First-principles data

Compound; Symmetry; System; Method; Remark; Result
CH2C(CH2)N(ads) on (Ni,Si)-terminated NiSi(111) (Si precoverage = 13.0 atoms/nm²); -; in-plane cell area 1.16 nm²; optB88-vdW//rev-vdW-DF2; "the same calculation in rev-vdW-DF2 missed its lab check on clean surfaces; the surface itself rearranges"; adsorption energy relative to that on the clean surface (positive = destabilized) 0.24 eV
bare RuAl(110); -; "C atom (bonded to 2 H and 2 C; one of 2 alike) of intact adsorbed (benzene)(1,3-cyclohexadiene)ruthenium, coverage 1.00 per nm²"; r2SCAN on r2SCAN+rVV10 geometries; "partly dissociated, with a bond stretched by over 18%; at best metastable, as a reacted form is lower; the hole is probably overscreened in this small cell; a charge-transfer final state, so the main line may lie higher"; "Bader atomic charge q(C) in the core-hole final state, hole charge counted -1.03 e; increase in the adsorbate's Bader electron population with the core hole (an overestimate of the charge transfer) 0.81"
OSiMe3/OH-terminated a-SiO2 (2.1 and 2.1 groups/nm², respectively); -; "band of the symmetric Si-O stretch of OH bonded to Si (mixed with the bend of OH bonded to Si; motion of the slab's own bonds; one mode per cell), in-plane cell area of 1.5 nm²"; DFT-PBEsol; "not checked against measurements; one small patch, and a learned potential made the glass; rough, from few k-points"; IR intensity per cell summed over both in-plane directions 44 km/mol
Cl atom transfer from adsorbed Al(C2H5)2Cl to the Al-terminated Al3Ta(110) surface, leaving Al(C2H5)2*; -; -; rev-vdW-DF2; -; "d(Al–Cl) at the transition state for the bond being cleaved 5.40 Å; abs(ν_imag) at the TS, rigid slab 34 cm^-1; q_ads(TS), net Bader charge -1.14 e; zero-point energy correction to the forward activation energy -0.02 eV"
clean Mo(110); -; "MoCl5 adsorbed on a full inhibitor layer of imidazole (bound by imidazole → C3H3N2* + ½ H2; 5.9 per nm²), 1.54 nm² supercell, gas pressure 10 Pa"; transition-state theory on r2SCAN+rVV10; "not checked against measurements; each molecule is taken to wait as the bound ion; the adsorbed precursor is ionized, so this holds only at about one per cell; with estimated vibrations"; log10(θ) at adsorption-desorption equilibrium for the intact molecule, 400 °C, reactions ignored 0.0
gaseous BH2Br⁻; -; doublet, anion of: bromoborane; ωB97X-D3(BJ); -; "center–ligand internuclear distance R(B–H) 1.205 Å; B–Br separation 2.062 Å; Br–B–H interatomic angle 111 deg; angle H-B-H 123 deg"
polar orthorhombic (Pca21) HfO2 with La on 6.25% of the cation sites and compensating vacancies on 1.56% of the O sites; -; coherently strained (111) film, +2% biaxial, disorder represented by one Hf30La2O63 quasirandom cell, single ferroelectric domain, 1-axis long, 3-axis parallel to the fluorite-referenced polarization; r2SCAN+rVV10; -; "clamped-ion term e33^(0) 0.56 C/m2; e33, ionic part -2.11 C/m2; C33 (clamped-ion) 418 GPa"
elementary step CCH2CH2CCCHCHC* + O* → CCHCH2CCCHCHC* + OH* on Ru(0001); -; -; harmonic transition-state theory on RPBE//rev-vdW-DF2; -; "common logarithm of the rate constant of the forward reaction in s⁻¹ per site, at 200 °C and unit coverages -3.4; common logarithm of the rate constant of the forward reaction in s⁻¹ per site, at 300 °C and unit coverages -0.4; common logarithm of the rate constant of the forward reaction in s⁻¹ per site, at 400 °C and unit coverages 1.6; 300 °C reverse rate constant per site at unit coverages, log10(k/s⁻¹) 5.0"
Si-alloyed polar Pca2₁ HfO2 with Si on 6.25% of cation sites; -; epitaxially strained to the (111) plane of the polar phase at 0% biaxial strain, in its own lowest-energy orientation, single Hf30Si2O64 SQS; r2SCAN+rVV10; not checked against measurements; energy referenced to the polar Pca21 film 0.0 meV per formula unit
nitrogen-on-oxygen substitutional defect in amorphous indium-gallium-zinc oxide (In:Ga:Zn molar ratio of 3:1:1); -; threefold O site in the pristine host, with Ga at 1.83 Å and In at 2.07 and 2.20 Å; DFT-r2SCAN; "a learned potential made the glass; not checked against measurements, and a related check on crystals missed; the RPA puts such levels lower in energy; one site in one model; in a larger cell the conduction band may take its electrons"; (+/-) CTL below the CBM 0.22 eV
tetragonal TiAlN2; I41/amd; F_{i} diffusion, stable configuration: substitutional F on the N sublattice plus the ejected N atom; r2SCAN+rVV10 on rescaled r2SCAN geometries; "not checked against measurements; reaching this path from the most stable site may cost more"; "Em (3D diffusion, without ZPE) 0.91 eV; energy barrier to diffusion in 3D with zero-point vibrational energy from r2SCAN 0.93 eV"
Ge(100)-(2×1):H with one H per dimer atom; -; etch step (*Ge)2(*GeH)GeH + HF(g) + H2O(g) → (*Ge)2GeHF + *GeH2 + H2O(g) (HF breaking the Ge-Ge dimer bond, with H2O as the proton's relay), simulation cell of 1.28 nm²; r2SCAN+rVV10; its k-points omit Γ, so the gap may be too wide; position of the slab's lowest empty electronic level after the step and loss of any gaseous product (vacuum level set to zero) -3.67 eV
H-covered Si(001)-2×1; -; "reaction SiHCl3(g) + H* → SiHCl2* + HCl(g) (exchange with a surface group; the two bonds swap partners) at a surface Ge atom next to Si, A = 2.36 nm² per surface cell"; r2SCAN+rVV10; -; "ZPE(TS) − ZPE(adsorbed state) -0.07 eV; ΔZPE of the transition state relative to the separated reactants -0.06 eV; change in the pre-reaction adsorption energy on including ZPE 0.01 eV; ZPE contribution to the overall reaction energy, with reactants and products both at infinite separation -0.05 eV"
the reaction Ni(iPr-amd)2* → Ni(CH3CH(CH2)NC(CH3)NCH(CH3)CH3)(iPr-amd)* + H* on Al/Ni-terminated NiAl(110) precovered with 2.4 CH3 per nm²; -; 1.64 nm² cell, iPr-amd: N,N'-diisopropylacetamidinate; optB88-vdW//rev-vdW-DF2; the same calculation in rev-vdW-DF2 missed its lab check on clean surfaces' barriers; activation energy (Ea) relative to the adsorbed reactant state 1.29 eV
c-Si; -; O–Zn defect pair (O_{i}–Zn_{Si}), charge -1, spin 1/2, about Cs symmetry, nucleus: Si with 4 Si at 2.36 to 2.37 Å, 3.87 Å from the atom with the most spin, mean of 2 alike; DD-PBE0 on HSE06 geometries; the isotropic part lacks core polarization; "²⁹Si Fermi contact term -20.4 MHz; axial spin-dipolar term b of the ²⁹Si A-tensor (A∥ = a_iso + 2b) -3.37 MHz"
the gas-phase dissociative electron attachment e⁻ + Ta(tBu)F4 → TaF4 + tBu⁻; -; -; ωB97M-V//ωB97X-D3(BJ); not checked against measurements; thermodynamic threshold energy at 0 K 2.77 eV
the reaction CHCH(O)CHC* → CCHCH(C)O* + H* on Ir(111); -; -; rev-vdW-DF2; not checked against measurements; ΔE of reaction with adsorbates at infinite separation 0.01 eV
underdense amorphous InGaZnO4 of density 5.53 g/cm³; -; "O atom (bonded to 3 Ga; 2.97 Å from the defect) at an O vacancy holding one H (charge -1; as H on metal; the missing O was bonded to 1 In, 1 Ga and 1 Zn; nearest metals Zn at 1.8 Å, In at 2.4 Å, Ga at 2.8 Å, In at 2.9 Å and Zn at 3.0 Å)"; DFT-r2SCAN; "not checked against measurements; a learned potential made the glass; metals trap two of the electrons, and in HSE06 such forms are almost never as stable as charge +1; includes a lasting rearrangement of the glass; without the cell's charged background, about 0.2 eV higher per unit of positive charge; with the core hole its sign may differ"; "O 1s binding energy shift in the initial-state approximation, relative to the O mean in the pristine film 0.28 eV; change in the atom's initial-state O 1s binding energy on introducing the defect -0.12 eV"
α-Ga2O3; -; substitutional Zr impurity at the Ga site (ZrGa), charge state +1; DFT-HSE06; -; "on-site spring constant k_min of zirconium in the most compliant direction 22.9 eV/Å²; middle eigenvalue of the on-site force-constant matrix of Zr 28.4 eV/Å²; on-site force constant of Zr along the stiffest direction 28.4 eV/Å²"
gas-phase dissociative electron attachment e⁻ + MoO(OEt) → MoO + OEt⁻; -; -; ωB97M-V//ωB97X-D3(BJ); not checked against measurements; thermodynamic threshold energy at 0 K 2.90 eV
tetragonal Ta2Si; I4/mcm; V_Ta-V_Si divacancy; PBEsol + transition-state theory with r2SCAN vibrations; the same calculation in r2SCAN missed its lab check on diffusion in compounds; log₁₀(Dd / cm² s⁻¹) of the defect itself at 300 °C, perpendicular to the c axis -13.9
gas-phase reaction Ge(NEtMe)4 → Ge(NEtMe)3 + NEtMe; -; -; a collision-limit estimate on ωB97M(2)//PBE0-D3(BJ); not checked against measurements; "log10(k∞,max/s⁻¹) at 200 °C -13.4; log10(k∞,max/s⁻¹) at 300 °C -7.4; log10(k∞,max/s⁻¹) at 400 °C -3.1"
gas-phase dissociation HfCpMe3⁻ → HfCpMe2⁻ + CH3; -; -; ωB97M-V//ωB97X-D3(BJ); "not checked against measurements; the ion is at best metastable"; reaction energy for dissociation at 0 K 2.87 eV
chlorine-on-oxygen substitutional defect in amorphous indium-gallium-zinc oxide (In:Ga:Zn molar ratio of 1:3:6); -; at an O site with original Zn–O bond lengths of 1.93, 1.98, 2.00 and 2.11 Å; HSE06 (relaxed in HSE06); "a learned potential made the glass; not checked against measurements; one site in one model"; "O vacancy filling energy relative to ½Cl2 (q = 0 empty, q = +1 filled, EF at the CBM, negative if exothermic) -2.30 eV; O vacancy filling energy relative to ½Cl2 (q = +2 empty, q = +1 filled, EF at the CBM, negative if exothermic) -3.50 eV"